{"formula": "CdZnPbO4", "sg": "Pmma", "xc": "DFT-r2SCAN", "formation energy [eV per atom]": -1.27}
{"formula": "lanthanum tantalum oxide (LaTaO4)", "sg": "P-4m2", "xc": "DFT-r2SCAN", "remark": "doubtful: it includes the strain energy of another functional's geometry", "formation energy [eV per atom]": -3.20}
{"formula": "Ge2SbAsS5", "sg": "P3m1", "xc": "DFT (LDA)", "remark": "doubtful: it includes the strain energy of another functional's geometry", "formation energy [eV per atom]": -0.30}
{"formula": "Zn3GeO4", "sg": "R3m", "xc": "vdW-DF", "remark": "doubtful: it includes the strain energy of another functional's geometry", "formation energy [eV per atom]": -1.39}
{"formula": "calcium lead zirconium sulfide (CaPbZr2S6)", "sg": "Pmm2", "xc": "PET-MAD-S 1.6 (machine-learned potential)", "formation energy [eV per atom]": -1.57}
{"formula": "SnSi3C2Ge2", "sg": "Amm2", "xc": "MS2", "remark": "doubtful: it includes the strain energy of another functional's geometry", "formation energy [eV per atom]": 0.44}
{"formula": "copper lead phosphide (Cu4PbP10)", "sg": "R3m", "xc": "PET-MAD-S 1.6 (machine-learned potential)", "formation energy [eV per atom]": -0.18}
{"formula": "AgSn3", "sg": "Pm-3m", "xc": "DFT-PBE", "formation energy [eV per atom]": 0.09}
{"formula": "ordered SnS0.75Se1.25", "sg": "Cm", "case": "Cm-ordered, unlike-pair fraction 33%", "xc": "PET-OMat-S+D3(BJ) (machine-learned potential)", "formation energy [eV per atom]": -0.43}
{"formula": "ordered IrGe0.25Si0.75", "sg": "Pm", "xc": "optB86b-vdW", "remark": "doubtful: it includes the strain energy of another functional's geometry", "formation energy [eV per atom]": -0.55}
{"formula": "PdNi6Al", "sg": "P4/mmm", "xc": "DFT-PBEsol", "formation energy [eV per atom]": -0.18}
{"formula": "CrMn2", "sg": "Fmmm", "xc": "DFT-PBEsol", "formation energy [eV per atom]": 0.05}
{"formula": "InCuOTe", "sg": "Pmm2", "xc": "DFT-PBEsol", "formation energy [eV per atom]": -0.43}
{"formula": "calcium rhenium hydride (Ca3ReH7)", "sg": "P63/mmc", "xc": "DFT-PBE", "formation energy [eV per atom]": -0.47}
{"formula": "In2HfZrSi2", "sg": "P-3m1", "xc": "DFT-PBE", "formation energy [eV per atom]": 0.02}
{"formula": "barium zirconium titanium oxide (Ba2ZrTiO6)", "sg": "Pmm2", "xc": "RPBE", "remark": "doubtful: it includes the strain energy of another functional's geometry", "formation energy [eV per atom]": -2.98}